Simulation summary

We ran r2SCAN on an additional strontium atom in the amorphous SiO<sub>2</sub> matrix (charge q = +2, average of all cells) (remark: a learned potential made the glass) and found that its Bader charge of Sr (at the start of migration) is 1.75 e, its net spin moment (at the start of migration) is 0 μB, its distance from Sr to its nearest atom (at the start of migration) is 2.59 Å and its strain energy of the glass (at the start of migration) is 1.27 eV.
We ran r2SCAN on one excess Sr atom in hydrogenated a-SiN at 20 at.% H (charge q = 0, average of all cells) (remark: the glass is a bond-switching model; the guest binds to a flaw of the glass in some cells) and found that its Bader charge of Sr (at the start of migration) is 1.60 e, its net spin moment (at the start of migration) is 0 μB, its distance from Sr to its nearest atom (at the start of migration) is 2.45 Å and its strain energy of the glass (at the start of migration) is 5.18 eV.
We ran r2SCAN+rVV10 on isolated Sr atom on a suspended pristine 1H-MoS<sub>2</sub> monolayer (at its adsorption site) and found that its Bader charge of Sr is 1.57 e, its shortest Sr-S distance is 2.78 Å and its shortest Sr-Mo distance is 3.54 Å.
We ran r2SCAN on an extra Sr atom in organosilicate glass (SiCOH) with CH2 as a quarter of its bridges (charge +1, mean over cells' lowest sites) (remark: the glass is a bond-switching model) and found that its Bader charge of Sr is 1.24 e and its net spin moment is 1 μB.